Simulation summary

r2SCAN+rVV10 run on Cd2 P1 Sb3 Sn2 (C2) finished: rms displacement along one axis at 298 K (Cd) = 0.143 Å, rms displacement along one axis at 298 K (Sn) = 0.115 Å, rms displacement along one axis at 298 K (Sb) = 0.119 Å, rms displacement along one axis at 298 K (P) = 0.114 Å
r2SCAN+rVV10 run on Hg2 Mg1 S3 (Cmc21) finished: rms displacement along one axis at 298 K (Mg) = 0.129 Å, rms displacement along one axis at 298 K (Hg) = 0.183 Å, rms displacement along one axis at 298 K (S) = 0.133 Å
r2SCAN run on Cu2 Mg1 S2 Se2 Si1 (C2) finished: rms displacement along one axis at 298 K (Cu) = 0.128 Å, rms displacement along one axis at 298 K (Mg) = 0.118 Å, rms displacement along one axis at 298 K (Si) = 0.087 Å, rms displacement along one axis at 298 K (Se) = 0.097 Å, rms displacement along one axis at 298 K (S) = 0.096 Å
r2SCAN run on ferrous mercury thiocyanate (I-4) finished: rms displacement along one axis at 298 K (Hg) = 0.196 Å, rms displacement along one axis at 298 K (Fe) = 0.189 Å, rms displacement along one axis at 298 K (C) = 0.185 Å, rms displacement along one axis at 298 K (N) = 0.208 Å, rms displacement along one axis at 298 K (S) = 0.201 Å